Crystal; Symmetry; Case; Method; Remark; Surface formation energy [J/m²]
Cu3Rh; No. 139; (100) slab, 5.5-Å-thick slab; PET-OMat-S (machine-learned potential); -; 1.8
Ag2Au6Mn; No. 12; (100) slab, 8.6-Å-thick slab; PET-OMat-S (machine-learned potential); -; 0.9
AuV6; No. 148; (10-10) slab, 9.7-Å-thick slab; DFT-HSE06; doubtful: it includes the strain energy of another functional's geometry; 2.5
Sc2BaAs2; No. 139; (101) slab, 4.2-Å-thick slab; DFT-r2SCAN; -; 0.8
ZrAuGa; F-43m; (110) surface, 4.4 Å film; DFT-r2SCAN; -; 1.7
In4P3Sb; No. 160; (11-20) slab, 8.5-Å-thick slab; PET-OMat-S (machine-learned potential); -; 0.4
indium bismuthide; No. 186; (11-20) slab, 7.1-Å-thick slab; DFT-PBEsol; -; 0.3
NaRbTeBr6; No. 149; (11-20) slab, 3.7-Å-thick slab; DFT-r2SCAN; doubtful: it includes the strain energy of another functional's geometry; 0.3
NiPd2RuGe2; No. 137; (001) slab, 6.4-Å-thick slab; DFT (LDA); doubtful: it includes the strain energy of another functional's geometry; 1.5
AlIn4P3Sb2; No. 119; (100) slab, 6.4-Å-thick slab; DFT-HSE06; -; 0.6
TlNa2PS4; No. 121; (100) slab, 14.1-Å-thick slab; r²SCAN+rVV10; -; 0.4
AlIn4P4Sb; No. 119; (100) slab, 6.3-Å-thick slab; MS0; doubtful: it includes the strain energy of another functional's geometry; 0.7
GaPtMg2Sr; No. 107; (100) slab, 8.7-Å-thick slab; DFT-HSE06; doubtful: it includes the strain energy of another functional's geometry; 0.9
PtPd6Au2; C2/m; (100) surface, 4.2 Å film; DFT-r2SCAN; -; 1.6
Pb3Sn2S3Se2; I4mm; (100) surface, 8.4 Å film; optPBE-vdW; doubtful: it includes the strain energy of another functional's geometry; 0.3
Cu9Ca2Sr; No. 12; (100) slab, 12.6-Å-thick slab; DFT-PBEsol; -; 1.0
Sn4Rh; No. 68; (110) slab, 8.3-Å-thick slab; DFT-r2SCAN; -; 0.7
Pd2Cr3; No. 139; (110) slab, 7.8-Å-thick slab; DFT-r2SCAN; -; 2.2
Nb3Zr2Hf2N7; No. 12; (001) slab, 14.0-Å-thick slab; DFT-PBEsol; -; 2.3
CdPb3S4; No. 44; (100) slab, 6.1-Å-thick slab; PET-MAD-S 1.6 (machine-learned potential); -; 0.6
AgPdS4; No. 13; (010) slab, 3.9-Å-thick slab; DFT-HSE06; doubtful: it includes the strain energy of another functional's geometry; 0.1
Sr2NbN3; C2/c; (001) surface, 18.7 Å film; r²SCAN+SOC; doubtful: it includes the strain energy of another functional's geometry; 1.0
Ga2PtMg6; No. 189; (10-10) slab, 13.4-Å-thick slab; DFT-HSE06; doubtful: it includes the strain energy of another functional's geometry; 0.8
Co3Fe2Mn; No. 65; (010) slab, 6.0-Å-thick slab; DFT-HSE06; doubtful: it includes the strain energy of another functional's geometry; 2.2
Ag3MgCa2; No. 164; (10-10) slab, 13.0-Å-thick slab; DFT-r2SCAN; -; 0.8
RbLiBr2; Immm; (100) surface, 4.3 Å film; PBEsol+D3; doubtful: it includes the strain energy of another functional's geometry; 0.3
Ag2SrGeS4; No. 31; (110) slab, 10.6-Å-thick slab; TM; doubtful: it includes the strain energy of another functional's geometry; 0.3
Ti8C2N; No. 12; (001) slab, 9.0-Å-thick slab; DFT-PBEsol; -; 2.0
ZnAu3; No. 187; (11-20) slab, 7.3-Å-thick slab; DFT-HSE06; doubtful: it includes the strain energy of another functional's geometry; 0.9
Al2Ru; No. 139; (101) slab, 14.6-Å-thick slab; DFT (LDA); doubtful: it includes the strain energy of another functional's geometry; 2.5
GaCuPdBa; No. 160; (11-20) slab, 8.7-Å-thick slab; DFT-PBEsol; -; 0.9
BiKSSe; No. 160; (11-20) slab, 4.2-Å-thick slab; DFT-HSE06; -; 0.2